When a surface Mo atom (bonded to 10 Mo, and to Cl of the adsorbate; 0.1 Å above the adsorbate-free surface's top heavy atom; one of 7 alike) beside the adsorbed product of the step MoCl4* → MoCl3* + Cl* (earlier: MoCl5 dissociates at its bond to Cl) on Mo(110) (clean surface) (surface coverage 0.89 nm⁻²) is calculated with r²SCAN on r²SCAN+rVV10 geometries (remark: the product may have lower forms), the ground-state q_Bader(Mo) is 0.08 e, the Bader charge on Mo in the core-hole state, including the charge of the hole is -0.34 e and the range of initial-state Mo 3d5/2 core-level shifts among like atoms (max − min) is 0.16 eV.